Computed values

Cs₂Pt₄CdZn(100) (Pmma, no. 51) (another cut) was studied in PBE, where its specific surface energy equals 0.44 J/m^2.

Pa₃Ta(100) (Pm3̄m, no. 221) was studied in PBE, where its specific surface energy equals 1.62 J/m^2.

Sr₂Ir₂Al(111) (C2/c, no. 15) was studied in PBE, where its specific surface energy equals 0.91 J/m^2.

LiBaCuGe(101) (P2₁/m, no. 11) was studied in PBE, where its specific surface energy equals 0.55 J/m^2.

Within PBE, CsTh₄As₅(0001) (R3̄m, no. 166) (another cut) is found to have a specific surface energy of 0.63 J/m^2.

Within r²SCAN, hexagonal Mg₂Ni(101̄1) (P6₂22, no. 180) (no spin) is found to have a specific surface energy of 1.20 J/m^2.

Within PBE, barium disilicide(130) (Cmmm, no. 65) is found to have a specific surface energy of 0.33 J/m^2.

TiPt₂H(103) (I4̄m2, no. 119) was studied in r²SCAN, where its specific surface energy equals 0.95 J/m^2.

SrNi₂As₂(103) (I4/mmm, no. 139) (no spin) was studied in r²SCAN, where its specific surface energy equals 0.61 J/m^2.

Within PBE, MgZn2-type ScTc₂(0001) is found to have a specific surface energy of 2.20 J/m^2.

Within r²SCAN, copper(II) selenide(0001) (P6̄m2, no. 187) is found to have a specific surface energy of 0.34 J/m^2.

Ca₄LaO₅(001) (I4/m, no. 87) was studied in r²SCAN, where its specific surface energy equals 0.62 J/m^2.

silver aluminum sulfide(112̄0) (P3m1, no. 156) was studied in r2SCAN+rVV10, where its specific surface energy equals 0.63 J/m^2.

ZrW(210) (Pm3̄m, no. 221) was studied in PBE, where its specific surface energy equals 2.08 J/m^2.

Au₃InPb(0001) (P3̄m1, no. 164) was studied in r2SCAN+rVV10, where its specific surface energy equals 0.40 J/m^2.

The (103) surface of CsPt2Sb2 (I4/mmm) was studied in r2SCAN+rVV10 (remark: perhaps lowered by a distortion), where its specific surface energy equals 0.49 J/m^2.

Within r²SCAN, Ho₃Ir₃Ga₈(013) (Immm, no. 71) is found to have a specific surface energy of 1.45 J/m^2.

Within r2SCAN+rVV10, BaGaGeH(0001) (P3m1, no. 156) (remark: may be polar) is found to have a specific surface energy of 0.91 J/m^2.

Within r²SCAN, K₂Zr₁₁NbTe₈(001) (Amm2, no. 38) is found to have a specific surface energy of 0.07 J/m^2.

KPdGe(001) (C2/m, no. 12) was studied in r2SCAN+rVV10, where its specific surface energy equals 0.17 J/m^2.

The (001) surface of CsYBe4N4 (P4/nbm) was studied in r2SCAN+rVV10, where its specific surface energy equals 0.48 J/m^2.

Ba₂Rh₅B₄(012) (Fddd, no. 70) was studied in r²SCAN, where its specific surface energy equals 1.18 J/m^2.

The (010) surface of CdW2S7 (C2) was studied in r2SCAN+rVV10 (remark: may be polar), where its specific surface energy equals 0.34 J/m^2.

LaPd₃S₄(221) (Pm3̄n, no. 223) was studied in r2SCAN+rVV10, where its specific surface energy equals 1.09 J/m^2.

Within r²SCAN, the (0001) surface of RaPtSi (P-6m2) is found to have a specific surface energy of 0.81 J/m^2.

Within r²SCAN, WC-type zirconium monosulfide(101̄1) is found to have a specific surface energy of 1.64 J/m^2.

Within r²SCAN, Hf₂V₃Os(101̄1) (R3̄m, no. 166) is found to have a specific surface energy of 2.93 J/m^2.

AuAlO₂(011̄5) (R3̄m, no. 166) was studied in r²SCAN, where its specific surface energy equals 1.30 J/m^2.

Within r²SCAN, the (112) surface of AcRuSi3 (I4mm) is found to have a specific surface energy of 1.26 J/m^2.

Within r²SCAN, the (0001) surface of BaPdAl (P63/mmc) is found to have a specific surface energy of 0.80 J/m^2.

Within r²SCAN, KIr₂As₂(001) (I4/mmm, no. 139) is found to have a specific surface energy of 0.34 J/m^2.

The (001) surface of Ag3Te2 (P4/nmm) was studied in r²SCAN, where its specific surface energy equals 0.07 J/m^2.